{"formula": "interstitial O close to the interface of Al2O3 on the Ga-terminated (001) surface of GaAs", "case": "0.5 Å into the GaAs from interface 2, the lower cation-terminated (001) face of GaAs against Al2O3, bonded to 1 As + 1 Ga at charge 0, bonded to 1 Al + 2 Ga at charge -2", "xc": "r2SCAN", "remark": "one site in one model; a metastable level in HSE06; its depth differs with its charge; the same calculation in HSE06 missed its lab check", "thermodynamic charge transition level ε(-1/-2) referenced to the GaAs valence band maximum [eV]": 0.07}
{"formula": "hexagonal lanthanum oxide", "case": "Cu substitutional on La, spin-polarized, total moment 2 μB at charge state +2 and 1 μB at charge state +1", "xc": "HISS", "remark": "it has rearranged away from the named sites; the same atoms are lower as another defect", "total mass-weighted distortion ΔQ (+2/+1) [amu^½ Å]": 3.75, "ΔR_max between charge states +2 and +1 [angstrom]": 0.19}